First-principles data

1. trigonal Mg₃Pb₂HgS₆ in P3m1: optB86b-vdW (remark: doubtful) hole mass (harmonic mean over directions) 0.998 m_e
2. MnZn3Se4 in P-43m: DFT (LDA) hole mass (harmonic mean over directions) 0.712 m_e, largest spin moment on one atom 3.856 μB
3. monoclinic Li₃Au₃H₄F₂ in Cm: PBEsol+D3(BJ)+SOC (remark: doubtful) hole mass (harmonic mean over directions) 0.246 m_e
4. rhombohedral MnSiO₃ in R3̄: DFT-PBEsol (remark: doubtful) hole mass (harmonic mean over directions) 4.003 m_e
5. Al3Ga3P4As2 in P3m1: DFT-r2SCAN hole mass (harmonic mean over directions) 0.279 m_e, shear modulus (Hill average) 52.06 GPa, Young's modulus (Hill average) 129.6 GPa, elastic constant C11 163.4 GPa, elastic constant C12 50.02 GPa
6. InAlSe2 in P-1: DFT-PBEsol hole mass (harmonic mean over directions) 0.321 m_e, shear modulus (Hill average) 12.38 GPa, Young's modulus (Hill average) 31.33 GPa, Poisson's ratio (Hill average) 0.265, longitudinal speed of sound in a polycrystal 2.836 km/s, transverse speed of sound in a polycrystal 1.604 km/s
7. monoclinic InAl₂PAs₂ in Cm: MN15-L (remark: doubtful) hole mass (harmonic mean over directions) 0.313 m_e
8. Al2CO in I-42d: DFT-r2SCAN hole mass (harmonic mean over directions) 1.308 m_e, shear modulus (Hill average) 89.89 GPa, Young's modulus (Hill average) 228.9 GPa, elastic constant C11 215.1 GPa, elastic constant C12 152.8 GPa